Simulation summary

Within r²SCAN, the perfect 1/3⟨11-20⟩ basal screw dislocation in gallium nitride GaN (P6_3mc) (Burgers vector 1/3⟨11-20⟩, line along ⟨11-20⟩, core structure: shuffle set, in the middle of a six-membered ring, dipole array with cores 16 Å apart) (remark: not checked against measurements) is found to have a minimum Ga-N bond length in the core of 1.90 Å and a maximum Ga–N bond length at the dislocation core of 2.14 Å.